formula & space group & method & remark & Ga$_{3}$AsSb$_{2}$–Ga$_{3}$AsP$_{2}$ mixing energy (Cmc21 endmembers as reference) [meV/atom] \\
\hline
Ga$_{3}$AsSbP & Cm & PBE+D3 & doubtful: it includes the strain energy of another functional's geometry & 22.78 \\